DFT results

compound & system & method & r(Si-N), bond formed, in the product geometry [Å] \\
\hline
β-Si3N4(0001) with 6.0 NH2 and 6.0 NH per nm² & reaction N-H* + SiPh(OMe)3 → N-SiPh(OMe)2* + MeOH (first ligand exchange), 1.50 nm² cell & r²SCAN+rVV10 & 1.68 \\